Calculated properties

Within DFT-PBEsol, CrTi$_{2}$Mg (P4/mmm, tetragonal) is found to have a formation energy of 0.07 eV per atom.

IrCsRb$_{2}$O$_{6}$ (Fm$\bar{3}$m, cubic) was studied in hybrid DFT (HSE06), where its formation energy equals -0.70 eV per atom.

Within DFT (r2SCAN), Y$_{2}$C electride (R$\bar{3}$m, rhombohedral) is found to have a formation energy of -0.47 eV per atom.

RaP2O6 (P-31m) was studied in DFT (LDA) (remark: doubtful: it includes the strain energy of another functional's geometry), where its formation energy equals -2.70 eV per atom.

Within BEEF-vdW, ZnCd$_{5}$S$_{4}$Se$_{2}$ (Pmm2, orthorhombic) is found to have a formation energy of -0.68 eV per atom.

Within BEEF-vdW, Si$_{3}$Se$_{4}$ (C2/m, monoclinic) (remark: doubtful: it includes the strain energy of another functional's geometry) is found to have a formation energy of 0.01 eV per atom.

In$_{4}$NPAs$_{2}$ (I$\bar{4}$, tetragonal) was studied in DFT (r2SCAN), where its formation energy equals -0.24 eV per atom.

GaAgZn$_{2}$Sr (I4mm, tetragonal) was studied in PET-MAD-S 1.6 (machine-learned potential), where its formation energy equals -0.33 eV per atom.